First-principles data

With MS0, we obtain for trigonal BiCs2F6 (P-3m1) (remark: doubtful: the average over energy may be far from the value at the Fermi level itself, and can even change the other way) a density of states N(E) averaged over approximately E_F ± 0.4 eV of 0.305 states/eV per atom. Calculations on neutral Ar_i in trigonal Mn3Nb6O11 (P-3m1) (40-atom supercell) with r²SCAN-L (remark: not the ground state) yield a net spin magnetization integrated over the cell of 30 μB and a highest spin moment of any atom of 4.499 μB. With r²SCAN+SOC, we obtain for tetragonal SnGaAu2La (P4/nmm) an average volume per atom of 22.4 Å^3/atom. Calculations on the (101) surface plane of tetragonal GaPt3 (I4/mcm) (4.5 Å thick) with GGA-PBEsol (remark: doubtful: the cells may differ in a second way, such as a distortion that only some of them made, so their differences needn't come from the stated change) yield an electron work function of 5.34 eV. With r²SCAN, we obtain for Si_Ru in orthorhombic RuB2 (25% Si doping) a lattice parameter a of 2.871 Å, a unit-cell edge length b of 4.638 Å, a c-axis lattice parameter of 3.977 Å, a mean dopant–neighbour distance over the 8 closest atoms of 2.169 Å and a per-atom volume change ΔV/V_0 of -1.519 %. With HSE, we obtain for rhombohedral Ga3ZnPu2 (R-3m) a magnetic moment per atom of 1.78 μ_B/atom. Calculations on a neutral Cd interstitial in CdSb2 (I4122) (24-atom cell) with r²SCAN yield a greatest distance moved by any host atom of 0.305 Å. With rVV10, we obtain for ZrSnS3Se (P1) a density of states N(E) averaged over approximately E_F ± 0.4 eV of 0.189 states/eV per atom. With r²SCAN+SOC, we obtain for the (001) surface plane of tetragonal Cu4YP2 (P4_2/mnm) (3.7 Å thick) a density of states N(E) averaged over approximately E_F ± 0.2 eV of 0.411 states/eV per atom. Calculations on monoclinic Pb2Sn2ZnNi2 (Cm) with HSE yield a calculated bandgap of 0.00 eV. With HSE, we obtain for neutral Se_i in hexagonal TlYSeTe (P-6m2) (32-atom supercell) a calculated largest eigenvalue gap in the neighborhood of the Fermi level of 1.403 eV and a calculated E_LUMO − E_HOMO of 1.403 eV. Calculations on the (10-10) surface plane of trigonal Zn3NiRh2 (P-3m1) (10.8 Å thick) with HSE (remark: doubtful: it includes the strain energy of another functional's geometry) yield a surface energy σ of 2.04 J m-2.